When FeRbSe$_2$ (No. 119) is calculated with PBEsol (remark: not the ground state), the mean atomic volume is 24.6 Å^3/atom.
We ran AM05 on ZnAu$_2$SiSe$_2$Te$_2$ (No. 5) (remark: doubtful) and found that its electron effective mass m* is 0.39 m_0.
When Bi3AsS6 (R3m) is calculated with r2SCAN+D3(BJ), the directional harmonic mean hole mass ⟨1/m$_h$*⟩⁻¹ is 8.320 m_0.
We ran r2SCAN+D3(BJ) on HfPt3S3Se5 (Pm) and found that its electron effective mass m* is 0.42 m_0.
We ran HSE06 on ordered Zn$_{0.5}$Hg$_{0.5}$Se (No. 8) (+2% strain along [001], no Poisson relaxation) and found that its calculated E$_{gap}$ is 0.85 eV.
When GaAgPH (No. 156) (constrained to the KGaPH lattice) is calculated with GW (G₀W₀@HSE06), the calculated E$_{gap}$ is 1.60 eV.
When ZnY$_2$Sb (No. 38) is calculated with PET-OMAD-S (machine-learned potential), the K$_0$ is 63 GPa.
We ran r2SCAN on YNaAs$_2$O$_7$ (No. 5) (+2% strain along [100], no Poisson relaxation) and found that its minimum optical phonon frequency ω$_{min}$ at the Γ point (imaginary modes negative) is -35.90 cm⁻¹, its ⟨ε$_∞$⟩ is 2.880 and its zero-frequency electronic refractive index (directional average) is 1.697.
We ran DD-PBE0+SOC on ordered Sc$_{0.4}$In$_{0.4}$Ga$_{0.2}$N (No. 166) and found that its calculated E$_{gap}$ is 2.51 eV.
When ordered Cd$_{0.25}$Zn$_{0.75}$Te (No. 160) (+4.5% strain along [11-20], no Poisson relaxation) is calculated with r2SCAN, the E$_{strain}$ is 13.83 meV/atom and the uniaxial stress (+ tensile, − compressive) is 3.130 GPa.
When LaMn2GeSi (I4mm) is calculated with PBEsol+U, the net magnetic moment μ is 0.70 Bohr magnetons per atom.
When ordered W$_{0.5}$Mo$_{0.5}$S$_{1.75}$Se$_{0.25}$ (No. 156) ((0001)-plane biaxial strain: -1.5%) is calculated with SCAN0, the calculated direct band gap is 2.863 eV.
When K$_2$RbH$_2$F (No. 139) ((001)-plane biaxial strain: +0.75%) is calculated with MS1, the mean atomic volume is 23.4 Å^3/atom.
When ordered PtSi$_{0.5}$Ge$_{1.5}$ (No. 156) is calculated with HSE06 (remark: without LO-TO splitting), the maximum zone-center phonon frequency (no LO-TO splitting) is 423 cm⁻¹.
We ran PBEsol on Bi$_2$Au$_3$NaKCs (No. 160) and found that its E$_{form}$ is -0.31 eV atom⁻¹.
We ran r2SCAN+D3(BJ) on Ca$_3$Sb$_2$S$_4$Te$_2$ (No. 166) (+1.5% (0001) biaxial strain, out-of-plane dimension fixed) and found that its minimum optical phonon frequency ω$_{min}$ at the Γ point (imaginary modes negative) is 23.10 cm⁻¹.
We ran r2SCAN+SOC on ordered In$_{0.6}$Al$_{0.4}$P$_{0.4}$Sb$_{0.6}$ (No. 160) (remark: doubtful: it includes the strain energy of another functional's geometry) and found that its E$_{form}$ is -0.26 eV atom⁻¹.
We ran r2SCAN on Mg2CdHgZnS5 (Cm) and found that its ⟨ε$_∞$⟩ is 5.127 and its zero-frequency electronic refractive index (directional average) is 2.264.
When NiMoTi$_2$ (No. 123) is calculated with HSE06, the minimum optical phonon frequency ω$_{min}$ at the Γ point (imaginary modes negative) is 88.53 cm⁻¹.
When ZnHg3Se2Te2 (Cmm2) is calculated with r2SCAN, the E$_{form}$ is -0.32 eV atom⁻¹.
When ZnZr2N (R3m) is calculated with optB86b-vdW (remark: doubtful: it includes the strain energy of another functional's geometry), the E$_{form}$ is -1.06 eV atom⁻¹.
We ran PET-OMat-S (machine-learned potential) on AgK$_3$Br$_3$I (No. 8) and found that its E$_{form}$ is -1.44 eV atom⁻¹.
When AuTa$_2$Zr$_2$ (No. 139) is calculated with HSE06, the calculated E$_{gap}$ is 0.00 eV.
We ran rVV10 on ordered WOI$_{2.5}$Br$_{1.5}$ (No. 1) and found that its E$_{form}$ is -1.06 eV atom⁻¹.